Calculated properties

According to GGA-PBEsol, anatase TiO₂ co-doped with 1 Be substituting for Ti and 2 interstitial H per 8 formula units (lowest-energy config. found, stress σ = 0) (remark: the same calculation in r2SCAN+rVV10 missed its lab check; the rutile cell is partly reconstructed; these methods wrongly put other TiO2 phases below rutile) has an E_rel (rutile reference) of 16.0 meV per formula unit.